DFT results

[r2SCAN + SOC] BaZnSi₃O₈ (P-1), electrons as charge carriers: Seebeck coefficient (1e+18 cm⁻³ doping, 900 K) = -542 uV/K, Seebeck coefficient (1e+19 cm⁻³ doping, 900 K) = -345 uV/K, Seebeck coefficient (1e+20 cm⁻³ doping, 900 K) = -162 uV/K